DFT results

At the ωB97M-V//r2SCAN+rVV10 level, the reaction GeH4(g) + Cl* → H* + GeH3Cl(g) (exchange with a surface group; the two bonds swap partners) at a surface Si atom on chlorine-passivated silicon (001) 2×1 surface at −3.0% strain parallel to the surface (2.22 nm² supercell) (remark: not checked against measurements) shows an activation energy with respect to the adsorbed reactant of 1.82 eV, a transition-state energy relative to the separated reactants of 1.66 eV and an activation energy of the reverse reaction starting from the adsorbed products of 1.37 eV.

According to r2SCAN+rVV10, the reaction N-H* + Sn(NMe2)4 → N-Sn(NMe2)3* + HNMe2 (first ligand exchange) on α-cristobalite SiO2(101) with 4.9 NH2 per nm² (1.63 nm² cell) (remark: this method missed its lab check on barriers; the surface is metastable, as it has a lower form) has an activation energy with respect to the adsorbed reactant of 0.59 eV, a transition-state energy relative to the separated reactants of -0.29 eV, an activation energy of the reverse reaction starting from the adsorbed products of 0.53 eV and an overall kinetic barrier for reaction and desorption (largest cumulative climb between any state and a later one) of 0.59 eV.

At the r2SCAN+rVV10 level, the reaction SiPh(OMe)3 → SiPh(OMe)2* + OMe* (SiPh(OMe)3 = trimethoxy(phenyl)silane) on a-HfO2 with a surface OH coverage of 6.7 per nm² (surface cell area 1.19 nm²) (remark: this method missed its lab check on barriers; a lower path may exist; a proton moves first, over the path's highest saddle; includes a surface proton's move; one patch of a glass that a learned potential made; other bonds change too) shows an energy barrier with respect to the adsorbed state of 0.05 eV.

At the HSE06-D3(BJ)//r2SCAN+rVV10 with a CCSD(T) cluster correction level, the reaction CH3* + H* → CH4(g) (recombinative desorption) at the two atoms of the upper terrace's last dimer (Si-CH3 and Ge-H) on stepped silicon (001)-(2×1) surface, rebonded SB edge structure, all other surface sites capped by H (4.73 nm² supercell) (remark: r2SCAN+rVV10 missed its lab check on barriers) shows an Ea of 2.76 eV and an activation energy of the reverse reaction starting from the adsorbed products of 1.38 eV.